First-principles data

r2SCAN predicts that K2NiF4-type K₂MgF₄ has a B0 of 54 GPa.